crystal	symmetry	system	experiment	functional	remark	surface energy [J/m²]
monoclinic Ni6RhZr2	C2/m, No. 12	(001) facet, 6.0 Å film	-	LDA	doubtful: it includes the strain energy of another functional's geometry	2.8
monoclinic TaLi3O4	C2/m, No. 12	(010) facet, 4.6 Å film	-	r²SCAN	-	2.0
hexagonal Co	P6/mmm, No. 191	(0001) facet, 5.6 Å film	Co (Fm-3m): mean surface energy 1.95 J/m² (solid-vapour, near melting point)	HISS	doubtful: it includes the strain energy of another functional's geometry	0.6
Cs5AuAs2	R-3m	(11-20) surface, 9.2 Å film	-	PET-OMat-S (machine-learned potential)	-	0.2
tetragonal IrRuBaAs2	I-4m2, No. 119	(100) facet, 6.1 Å film	-	HISS	doubtful: it includes the strain energy of another functional's geometry	1.4
monoclinic AlZn3Ca2	Cm, No. 8	(010) facet, 4.5 Å film	-	SOGGA	doubtful: it includes the strain energy of another functional's geometry	1.1
tetragonal Ag3PdLa4	P4/mmm, No. 123	(110) facet, 5.3 Å film	-	GGA-PBEsol	-	0.8
tetragonal ScGeO	P4/nmm, No. 129	(100) facet, 3.7 Å film	-	vdW-DF-C09	doubtful: it includes the strain energy of another functional's geometry	1.1
monoclinic Al4Cu2Ti3	C2/m, No. 12	(010) facet, 4.2 Å film	-	GGA-PBEsol	-	1.8
tetragonal ordered Zr0.8Ti0.2N	I4/m, No. 87	(110) facet, 20.1 Å film	-	HSE	doubtful: it includes the strain energy of another functional's geometry	2.3
orthorhombic Zn3PtBa	Cmc21, No. 36	(010) facet, 6.0 Å film	-	r²SCAN	-	0.6
Ta5Ru6Pt	Immm	(001) surface, 12.7 Å film	-	optPBE-vdW	doubtful: it includes the strain energy of another functional's geometry	2.7
K2TiF5	Immm	(100) surface, 8.0 Å film	-	GGA-PBEsol	-	0.4
tetragonal AlCo2Ta2Sb	I-42d, No. 122	(110) facet, 4.1 Å film	-	optPBE-vdW	doubtful: it includes the strain energy of another functional's geometry	2.2
orthorhombic MnCsO4	Pnma, No. 62	(001) facet, 11.9 Å film	-	SG4	doubtful: it includes the strain energy of another functional's geometry	0.1
tetragonal Mo8Ta	I4/mmm, No. 139	(110) facet, 20.0 Å film	-	GGA-PBEsol	-	3.2
rhombohedral AuBa2N	R-3m, No. 166	(11-20) facet, 18.0 Å film	-	WC	doubtful: it includes the strain energy of another functional's geometry	0.7
MnFe5Co2	Cmm2	(010) surface, 9.9 Å film	-	MEAM (force field)	-	2.2
tetragonal Ag4HfMg5	P4/mmm, No. 123	(110) facet, 6.7 Å film	-	r²SCAN	-	1.0
tetragonal AlAg2BO4	I-4, No. 82	(100) facet, 7.2 Å film	-	MACE-MPA-0 (machine-learned potential)	-	1.1
Sc4Rh2CuZn	R-3m	(10-10) surface, 5.3 Å film	-	SG4	doubtful: it includes the strain energy of another functional's geometry	1.7
Sr2ZnAl3	Cm	(010) surface, 4.7 Å film	-	PET-OMat-S (machine-learned potential)	-	0.7
orthorhombic ordered PbS0.5Se0.5	Fmmm, No. 69	(100) facet, 10.6 Å film	-	GGA-PBEsol	-	0.5
MoGeSi	P4/mmm	(110) surface, 4.6 Å film	-	HSE	doubtful: it includes the strain energy of another functional's geometry	2.1